First-principles data

* CoSn in Pm-3m, in the CoAl lattice: MS2 (remark: doubtful) magnetization M 0.30 Bohr magnetons per atom
* Mn<sub>2</sub>Ni<sub>3</sub> in R-3m, (10-10) plane strained biaxially by -3.6%, remaining dimensions unchanged: DFT-PBEsol (remark: doubtful) magnetization M 0.21 Bohr magnetons per atom
* MoTlO<sub>4</sub> in Cmmm: MS2 magnetization M 0.17 Bohr magnetons per atom
* C<sub>2</sub>CuN<sub>2</sub>Se<sub>2</sub> in C2/m: DFT-r2SCAN magnetization M 0.10 Bohr magnetons per atom